DFT results

crystal, symmetry, theory, modulus of rigidity [GPa], Young's modulus E [GPa], Poisson's ratio (μ), mass density [g/cc], incompressibility K [GPa], A^U
RaSr2Mn2Si4O14, "C2, no. 5", r2SCAN+U, 43.6, 115, 0.32, 4.71, 104, 2.1